Relaxed structures from a DFT study of the reaction C2H5* → H* + C2H4(g) (β-hydride elimination; the group's β H atom goes to a surface Sb atom that is three or more bonds from its site) at two bonded surface atoms (In-C2H5 and bare Sb) on otherwise clean InSb(110)

They can include metastable forms and reference structures, such as a clean host or a free molecule. Learned potentials proposed many of the starting structures, and made any amorphous part.

A slab (C2H17In30Sb30, net moment 1 μB), relaxed in r2SCAN+rVV10 with the first 24 atoms held:
79
Lattice="13.8336 0 0 0 13.0424 0 0 0 27.5" pbc="T T F"
H 0 1.01 6
H 4.611 1.01 6
H 9.222 1.01 6
H 2.306 3.898 6.024
H 6.917 3.898 6.024
H 11.528 3.898 6.024
H 0 7.532 6
H 4.611 7.532 6
H 9.222 7.532 6
H 2.306 10.419 6.024
H 6.917 10.419 6.024
H 11.528 10.419 6.024
In 0 0 7.429
In 4.611 0 7.429
In 9.222 0 7.429
Sb 2.306 4.891 7.429
Sb 6.917 4.891 7.429
Sb 11.528 4.891 7.429
In 0 6.521 7.429
In 4.611 6.521 7.429
In 9.222 6.521 7.429
Sb 2.306 11.412 7.429
Sb 6.917 11.412 7.429
Sb 11.528 11.412 7.429
In 2.301 3.171 9.69
In 6.918 3.171 9.689
In 11.527 3.174 9.695
In 2.31 9.692 9.691
In 6.91 9.691 9.69
In 11.527 9.692 9.691
Sb 4.61 1.536 9.756
Sb 9.223 1.531 9.756
Sb 13.831 1.531 9.757
Sb 4.61 8.05 9.759
Sb 0.001 8.059 9.757
Sb 9.22 8.058 9.759
Sb 2.303 4.776 12.02
Sb 6.916 4.775 12.02
Sb 11.526 4.775 12.035
In 0 6.422 12.043
In 4.61 6.417 12.046
In 9.219 6.422 12.046
Sb 2.309 11.282 12.037
Sb 6.911 11.282 12.037
Sb 11.527 11.288 12.035
In 0.003 12.935 12.04
In 4.61 12.94 12.038
In 9.217 12.934 12.037
Sb 0.031 1.591 14.295
Sb 4.609 1.586 14.306
Sb 9.19 1.59 14.29
Sb 0.013 8.089 14.323
Sb 9.202 8.084 14.331
In 11.527 3.195 14.421
Sb 4.609 7.976 14.361
In 2.364 9.695 14.421
In 6.854 9.696 14.423
In 11.522 9.716 14.426
In 2.332 3.28 14.456
In 6.888 3.278 14.455
In 0.012 5.926 16.12
In 9.202 5.919 16.129
In 0.003 12.471 16.064
In 4.606 12.472 16.088
In 9.214 12.474 16.062
In 4.622 6.395 16.734
Sb 2.35 4.639 16.905
Sb 6.873 4.618 16.91
Sb 11.529 4.562 16.907
Sb 2.301 11.092 16.9
Sb 6.914 11.098 16.899
Sb 11.524 11.112 16.898
H 3.749 8.344 18.41
H 5.511 8.377 18.355
C 4.645 7.722 18.484
C 4.703 6.963 19.801
H 3.848 6.292 19.92
H 5.606 6.351 19.875
H 4.701 7.642 20.659

A slab (H13In30Sb30, net moment 1 μB), relaxed in r2SCAN+rVV10 with the first 24 atoms held:
73
Lattice="13.8336 0 0 0 13.0424 0 0 0 27.5" pbc="T T F"
H 0 1.01 6
H 4.611 1.01 6
H 9.222 1.01 6
H 2.306 3.898 6.024
H 6.917 3.898 6.024
H 11.528 3.898 6.024
H 0 7.532 6
H 4.611 7.532 6
H 9.222 7.532 6
H 2.306 10.419 6.024
H 6.917 10.419 6.024
H 11.528 10.419 6.024
In 0 0 7.429
In 4.611 0 7.429
In 9.222 0 7.429
Sb 2.306 4.891 7.429
Sb 6.917 4.891 7.429
Sb 11.528 4.891 7.429
In 0 6.521 7.429
In 4.611 6.521 7.429
In 9.222 6.521 7.429
Sb 2.306 11.412 7.429
Sb 6.917 11.412 7.429
Sb 11.528 11.412 7.429
In 2.296 3.167 9.687
In 6.922 3.164 9.682
In 11.53 3.162 9.68
In 2.309 9.671 9.663
In 6.916 9.683 9.685
In 11.531 9.683 9.685
Sb 4.61 1.541 9.752
Sb 9.223 1.528 9.763
Sb 13.832 1.529 9.764
Sb 0 8.047 9.765
Sb 4.614 8.042 9.767
Sb 9.224 8.057 9.756
Sb 2.297 4.749 12.047
Sb 6.931 4.764 12.024
Sb 11.515 4.758 12.024
In 4.609 6.384 12.038
In 9.225 6.419 12.033
In 13.823 6.394 12.038
Sb 2.302 11.295 11.981
Sb 6.921 11.275 12.039
Sb 11.527 11.284 12.029
In 4.621 12.917 12.01
In 9.223 12.924 12.041
In 13.824 12.927 12.049
Sb 9.245 1.527 14.341
Sb 4.618 1.592 14.263
Sb 4.623 8.05 14.332
Sb 9.259 8.083 14.322
Sb 13.799 8.065 14.332
In 2.295 9.652 14.287
Sb 13.82 1.464 14.373
In 2.239 3.165 14.427
In 6.952 3.196 14.403
In 11.576 3.174 14.391
In 6.931 9.695 14.418
In 11.545 9.799 14.455
In 4.608 5.881 16.1
In 9.233 5.913 16.086
In 13.83 5.899 16.109
In 9.227 12.423 16.147
In 4.797 12.535 16.069
Sb 2.202 11.499 16.46
In 13.502 13.024 16.816
Sb 2.3 4.519 16.93
Sb 6.93 4.53 16.915
Sb 11.526 4.513 16.907
Sb 6.931 11.02 16.956
Sb 11.469 11.007 17.008
H 2.478 10.394 17.733

A slab (H13In30Sb30, net moment 1 μB), relaxed in r2SCAN+rVV10 with the first 24 atoms held:
73
Lattice="13.8336 0 0 0 13.0424 0 0 0 27.5" pbc="T T F"
H 0 1.01 6
H 4.611 1.01 6
H 9.222 1.01 6
H 2.306 3.898 6.024
H 6.917 3.898 6.024
H 11.528 3.898 6.024
H 0 7.532 6
H 4.611 7.532 6
H 9.222 7.532 6
H 2.306 10.419 6.024
H 6.917 10.419 6.024
H 11.528 10.419 6.024
In 0 0 7.429
In 4.611 0 7.429
In 9.222 0 7.429
Sb 2.306 4.891 7.429
Sb 6.917 4.891 7.429
Sb 11.528 4.891 7.429
In 0 6.521 7.429
In 4.611 6.521 7.429
In 9.222 6.521 7.429
Sb 2.306 11.412 7.429
Sb 6.917 11.412 7.429
Sb 11.528 11.412 7.429
In 2.303 3.171 9.69
In 6.92 3.171 9.69
In 11.528 3.175 9.695
In 2.311 9.692 9.691
In 6.911 9.692 9.691
In 11.528 9.694 9.691
Sb 4.611 1.535 9.755
Sb 9.224 1.531 9.756
Sb 13.832 1.531 9.756
Sb 4.611 8.049 9.762
Sb 0.001 8.059 9.757
Sb 9.222 8.059 9.757
Sb 2.305 4.776 12.018
Sb 6.917 4.776 12.018
Sb 11.528 4.776 12.034
In 0.002 6.423 12.044
In 9.22 6.423 12.044
Sb 2.309 11.283 12.036
Sb 6.913 11.283 12.036
Sb 11.528 11.291 12.034
In 0.004 12.937 12.041
In 4.611 12.939 12.037
In 9.218 12.938 12.041
In 4.611 6.417 12.053
Sb 0.031 1.593 14.294
Sb 4.611 1.586 14.3
Sb 9.191 1.593 14.294
Sb 0.015 8.091 14.324
Sb 9.206 8.09 14.324
In 11.528 3.199 14.423
Sb 4.61 7.983 14.362
In 2.365 9.701 14.425
In 6.856 9.701 14.424
In 11.527 9.722 14.427
In 2.333 3.279 14.454
In 6.889 3.279 14.454
In 0.028 5.932 16.126
In 9.196 5.931 16.126
In 0.014 12.472 16.064
In 4.611 12.475 16.087
In 9.208 12.472 16.064
In 4.611 6.396 16.728
Sb 2.362 4.632 16.905
Sb 6.861 4.632 16.904
Sb 11.529 4.578 16.901
Sb 2.309 11.092 16.905
Sb 6.913 11.091 16.905
Sb 11.527 11.121 16.896
H 4.611 7.51 18.066

A slab (H13In30Sb30, net moment 1 μB), relaxed in r2SCAN+rVV10 with the first 24 atoms held:
73
Lattice="13.8336 0 0 0 13.0424 0 0 0 27.5" pbc="T T F"
H 0 1.01 6
H 4.611 1.01 6
H 9.222 1.01 6
H 2.306 3.898 6.024
H 6.917 3.898 6.024
H 11.528 3.898 6.024
H 0 7.532 6
H 4.611 7.532 6
H 9.222 7.532 6
H 2.306 10.419 6.024
H 6.917 10.419 6.024
H 11.528 10.419 6.024
In 0 0 7.429
In 4.611 0 7.429
In 9.222 0 7.429
Sb 2.306 4.891 7.429
Sb 6.917 4.891 7.429
Sb 11.528 4.891 7.429
In 0 6.521 7.429
In 4.611 6.521 7.429
In 9.222 6.521 7.429
Sb 2.306 11.412 7.429
Sb 6.917 11.412 7.429
Sb 11.528 11.412 7.429
In 2.301 3.172 9.699
In 6.929 3.171 9.691
In 11.521 3.17 9.69
In 2.312 9.663 9.651
In 6.904 9.679 9.678
In 11.533 9.671 9.674
Sb 4.615 1.547 9.751
Sb 9.225 1.522 9.765
Sb 13.828 1.536 9.756
Sb 0.003 8.038 9.772
Sb 4.611 8.037 9.768
Sb 9.218 8.059 9.758
Sb 6.929 4.78 12.026
Sb 11.51 4.771 12.034
In 9.22 6.433 12.045
Sb 2.309 11.289 11.969
Sb 6.918 11.268 12.036
Sb 11.52 11.252 12.035
In 4.624 12.92 12.004
In 9.224 12.91 12.037
In 13.815 12.899 12.007
Sb 2.312 4.76 12.055
In 4.618 6.412 12.07
In 13.83 6.391 12.057
Sb 0.017 1.609 14.234
Sb 4.635 1.632 14.242
In 2.368 9.575 14.221
Sb 9.19 1.547 14.309
In 11.5 3.194 14.411
Sb 4.631 7.935 14.431
Sb 0.002 8.028 14.372
Sb 9.198 8.048 14.373
In 6.855 9.668 14.397
In 11.523 9.67 14.411
In 2.335 3.298 14.511
In 6.926 3.307 14.46
In 9.216 12.448 16.092
In 4.916 12.618 16.069
In 13.534 12.599 16.052
In 0.03 5.858 16.173
In 9.189 5.873 16.168
Sb 2.311 11.475 16.385
In 4.61 6.263 16.784
Sb 11.522 4.51 16.925
Sb 2.321 4.522 17.028
Sb 6.898 4.521 16.991
Sb 6.963 10.999 16.956
Sb 11.474 11.005 16.962
H 2.319 10.407 17.711
